{"compound": "tetragonal Ag2PSe4", "space_group": "I-42m", "method": "r2SCAN, from the Fermi surface", "directionally averaged Drude plasma energy [eV]": 2.14}
{"compound": "monoclinic Hg2CdSe3", "space_group": "Cc", "system": "temperature: 300", "method": "HSE06", "c-axis κl at T = 300 K obtained by solving the BTE at the HSE06 level [W/(m·K)]": 0.87}
{"compound": "tetragonal Y4As3S", "space_group": "I4/mmm", "method": "r2SCAN", "ρph(300 K) along the best-conducting direction (r2SCAN) [μΩ-cm]": 17.94, "r2SCAN electrical resistivity anisotropy ratio (max/min)": 1.06, "ρph(77 K) from Ziman's formula with r2SCAN [μΩ-cm]": 2.38, "r2SCAN phonon-limited TCR at 300 K [% per K]": 0.371, "Drude relaxation time at 300 K (r2SCAN) [fs]": 18.6, "intraband plasma energy at the r2SCAN level [eV]": 3.79}
{"compound": "monoclinic CuSbS3", "space_group": "P2_1/c", "method": "r2SCAN+rVV10 with independent particles and HSE06's gap, at long wavelengths", "independent-particle birefringence Δn in the long-wavelength limit": 0.210, "independent-particle refractive index in the long-wavelength limit": 3.06}